[PBEsol ΔSCF on r2SCAN+rVV10 geometries] am-Al2O3 with a surface OH concentration of 7.2 per nm², Cl atom (in Cl3Hf; bonded to Hf; Cl-Hf 2.42 Å) of the adsorbed product of the step O-H* + HfCl4 → O-HfCl3* + HCl, surface concentration Γ = 0.90 nm⁻² (remark: not checked against measurements; one small patch, and a learned potential made the glass; the surface is metastable, as it has a lower form; the product may have lower forms): core-level Cl 2p3/2 binding-energy shift (relative to Cl bonded to Hf in gaseous HfCl4) = -2.45 eV
[HSE06 ΔSCF on r2SCAN+rVV10 geometries] dried amorphous SiO2 surface with strained, exposed Si and a free OH density of 1.4 nm⁻², surface Si atom (bonded to 3 O, and to N of the adsorbate; 1.3 Å below the adsorbate-free surface's top heavy atom; one of 3 alike) beside reacted Hf(NEtMe)4 (split into C6H16HfN2 (on O and Si) and 2 × C3H8N (on Si)), surface concentration Γ = 0.69 nm⁻² (remark: its lab check passed, but had no case like this; one small patch, and a learned potential made the glass; the surface is metastable, as it has a lower form; other products may be lower): core-level Si 2p3/2 binding energy (from the vacuum level of the adsorbate-free surface, calibrated to one measured line) = 107.73 eV, core-level Si 2p3/2 binding-energy shift (relative to the substrate's own line) = -1.12 eV
[r2SCAN] anatase titanium(IV) oxide, pair made of a nitrogen dopant on an oxygen site and a nitrogen dopant on an oxygen site (N_O–N_O), charge +2, atom: O with 3 Ti at 1.87 to 1.96 Å, 2.8 Å from the defect: Bader charge of O (ground state) = -1.17 e, change in the Bader charge of O (from the perfect crystal) = -0.01 e
[detailed balance with unit sticking on optB88-vdW//rev-vdW-DF2] SiF4 adsorbed on Si-terminated Mo3Si(110) (remark: the same calculation in rev-vdW-DF2 missed its lab check on binding energies): log10 of the desorption rate constant in s⁻¹ (200 °C) = 12.2, log10 of the desorption rate constant in s⁻¹ (300 °C) = 12.6, log10 of the desorption rate constant in s⁻¹ (400 °C) = 12.8
[r2SCAN+rVV10//rev-vdW-DF2] the reaction Ir(MeCp)(chd)(g) + 41/3 O2(g) → Ir(s) + 12 CO2(g) + 25/6 H2(g) + 10/3 H2O(g), chd: 1,3-cyclohexadiene (remark: this method missed its lab check, putting depositions too far uphill): electronic reaction energy = -55.20 eV, reaction free energy with each gas at 1 bar (200 °C) = -58.25 eV, reaction free energy with each gas at 1 bar (300 °C) = -58.80 eV, reaction free energy with each gas at 1 bar (400 °C) = -59.38 eV
[r2SCAN-D4//ωB97X-D3(BJ)] the gas-phase dissociative electron attachment e⁻ + SnF3Br → SnF2Br⁻ + F (remark: not checked against measurements): thermochemical threshold energy at 0 K = 0.54 eV
[ωB97M-V/SMD//B3LYP-D4 with 12 explicit outer waters plus a DLPNO-CCSD(T) correction found without them] reaction [Ta(SO4)(OH)3(H2O)2] + HSO4⁻ + H⁺ ⇌ [Ta(SO4)2(OH)(H2O)3] + H2O in aqueous solution, ligand, in any protonation state: sulfate (remark: not checked against measurements, and ωB97M-V/SMD's mean absolute error on binding constants is 1.8 log units): log10 of the equilibrium constant at 25 °C = -1.1
[HSE06] interface model of monoclinic HfO2(001) on a-SiO2, O atom (bonded to 1 Si at 1.66 Å and 2 Hf at 2.16 to 2.35 Å; 3.1 Å from the defect's centre; 0.4 Å into the monoclinic HfO2 from the interface) at an O vacancy (charge +2; 1.8 Å into the monoclinic HfO2 from the interface) in a stack (remark: one small model of the interface; atoms move off their sites): intrinsic-atomic-orbital (IAO) charge of O (ground state) = -0.88 e